Computed values

amorphous In-Ga-Zn oxide (In:Ga:Zn = 1:4:1), Ga atom (bonded to 5 O; 3.61 Å from the defect) at interstitial H (charge -1; as H on metal; nearest metals Ga at 1.5 Å, Ga at 2.6 Å, Ga at 2.6 Å, In at 2.9 Å and Zn at 3.2 Å)
functional: r²SCAN
remark: not checked against measurements; a learned potential made the glass; usually not the lowest form at this charge; includes a lasting rearrangement of the glass; without the cell's charged background, about 0.2 eV higher per unit of positive charge; with the core hole its sign may differ
initial-state Ga 1s binding-energy shift (relative to its element's mean in the defect-free film): -0.05 eV
initial-state Ga 1s binding-energy shift (relative to the same atom without the defect): 0.12 eV

gas-phase protolysis Ru(Me-amd)2(CO)2 + (CH3)3CNH2 → Ru((CH3)3CNH)(Me-amd)(CO)2 + HMe-amd, HMe-amd: N,N'-dimethylacetamidine, Me-amd: N,N'-dimethylacetamidinate
functional: PW6B95-D3(BJ)//ωB97X-D3(BJ)
remark: the same calculation in ωB97M-V missed its lab check on activation energies; the saddle lies below the separated products
activation enthalpy at 298 K (from separated reactants, singlet path): -16.5 kJ/mol

Ir(111) (clean), band of the C-H stretch of CH bonded to two C and Pt (2 modes per cell) at the reacting site after the step Pt(MeCp)Me3 → Pt(MeCp)Me2* + Me*, 1.0 nm² cell
functional: GGA-PBEsol
remark: not checked against measurements; other bonds also changed, which the equation doesn't show; the product may have lower forms
infrared intensity (per cell, field normal to the surface): 1.2 km/mol

HZO (HfZrO4) (space group Pc, monoclinic), defect pair of an oxygen vacancy and an oxygen vacancy (V(O)–V(O)), on the O site with 2 Hf + 2 Zr neighbours at a mean 2.19 Å and the O site with 2 Hf + 2 Zr neighbours at a mean 2.19 Å, net spin 0 μB at charge 0 and 1 μB at charge -1, in a metastable form at charge 0
functional: HISS + one-dimensional multiphonon theory with HSE06 coupling
remark: one charge is never the lowest (negative U); from an extrapolated curve; such values missed their lab check badly, and real capture can be far faster
direct multiphonon capture cross-section at 300 K (electron capture at charge 0): 5.7e-15 cm²

N-decorated O vacancy near the interface of amorphous Al2O3 on amorphous InGa3Zn2O8, 0.7 Å into the amorphous Al2O3 from interface 1
functional: TASK
remark: one site in one model; a metastable level in HSE06; includes a wider rearrangement of the stack; an unsure charge correction; its depth differs with its charge; the same calculation in HSE06 missed its lab check
transition level above valence band of amorphous InGa3Zn2O8 (+4/+3): 1.24 eV

surface reaction Ru(C2H5)Cl(CO)3_ads → Ru(C2H4)Cl(CO)3_ads + H_ads on RuAl(110), Al/Ru termination
functional: RPBE//rev-vdW-DF2
remark: this method puts whole depositions too far uphill; a ligand is bound by another atom than usual
reaction energy (each species adsorbed separately): -0.20 eV

monoclinic hafnium oxide (space group P21/c, monoclinic), defect pair of a substitutional barium impurity at the hafnium site and a substitutional tantalum impurity at the hafnium site (Ba(Hf)–Ta(Hf)), charge -2, spin 1/2, about C1 symmetry, nucleus: Hf with 7 O at 2.04 to 2.23 Å, 3.38 Å from the atom with the most spin
functional: HSE
remark: hardly checked against measurements for such a metal; the isotropic part lacks core polarization
isotropic ¹⁷⁷Hf hyperfine coupling a: 20.2 MHz
axial ¹⁷⁷Hf hyperfine coupling b (A∥ = a + 2b): -0.36 MHz

bare GaAs(110) surface, Si atom (in Cl2HSi; bonded to H and 2 Cl, and to As of the surface) of reacted SiHCl3 (split into Cl2HSi (on As) and Cl (on Ga)), coverage 0.74 per nm²
functional: HSE06 ΔSCF on r²SCAN+rVV10 geometries
remark: not checked against measurements; other products may be lower
core-level Si 2p3/2 binding-energy shift (relative to Si bonded to H and 3 Cl in gaseous SiHCl3): -2.51 eV